According to rev-vdW-DF2, Hf(NMe2)4 adsorbed on bare WC(0001), ending in W (coverage 1.14 per nm², reacted: split into HfC8H23N4 (on W) and H (on W), 1 C-H bond opened) (remark: the same calculation in r2SCAN+rVV10 missed its lab check; other products may be lower) has a reactive adsorption energy from the gas (negative if exothermic) of -5.01 eV. At the rev-vdW-DF2 level, solid Cr(tBu-amd)2(C4H6N3) (C4H6N3 has SMILES Cc1n[n-]c(C)n1) (molecular solid, C2/c, 2 f.u. per primitive cell) (remark: this method missed its lab check on differences between like compounds; this functional's sublimation energies depend on the pseudopotentials) shows a static sublimation energy (no vibrations) of 149.2 kJ/mol, a sublimation enthalpy at 298 K of 144.5 kJ/mol, an energy to separate the crystal into unrelaxed molecules of 159.7 kJ/mol and an energy change of a free molecule on relaxing from its shape in the crystal of -10.5 kJ/mol.